## intermetallic Ca<sub>2</sub>PdCuAl<sub>4</sub> (Amm2), v<sub>Al</sub> (q = 0) (12-fold site), 32 atoms per supercell
PBEsol results
mean density of states in a window of roughly ±0.4 eV centred on E<sub>F</sub>: 0.440 states/eV per atom